Computed values

Compound, Space group, Case, Theory, Remark, Result
tetragonal ZrSiC₂, P4/mmm, -, PBEsol, -, lowest Γ-point phonon frequency excluding acoustic modes (imaginary reported as negative) -376.0 1/cm
hexagonal MoCoGe, P-62m, -, r2SCAN, -, theoretical band gap 0.00 eV
tetragonal NaAlTe₂, I4/mcm, +3% uniaxial deformation along [100], SCAN, -, "E_strain -0.202 meV atom⁻¹; uniaxial stress (+ tensile, − compressive) -0.028 GPa"
rhombohedral Zr₂NbMoC₄, R3m, -, optB88-vdW, -, D(E) averaged from about 0.2 eV below to about 0.2 eV above E_F 0.352 states/eV per atom
hexagonal perovskite RbNiCl₃, -, biaxially strained by -0.75% in the (0001) plane, SevenNet-l3i5 (machine-learned potential), without LO-TO splitting, top zone-centre optical mode 281 1/cm
TaSnTe₄, -, isolated sheet, r2SCAN, doubtful, D(E) averaged from about 0.2 eV below to about 0.2 eV above E_F 0.336 states/eV per atom
marcasite FeS2, Pnnm, "+1.6% uniaxial strain along [001], other dimensions held", PBE, -, mean distance to the closest neighbouring atom 2.231 Å; shortest S–neighbor distance in the first coordination shell 2.231 Å; distance from S to its farthest first-shell neighbor 2.271 Å
HfZrSi2O8, I-4m2, -0.8% biaxial strain in the (001) plane, PBE, -, theoretical smallest valence-to-conduction band gap at the same k-point 5.099 eV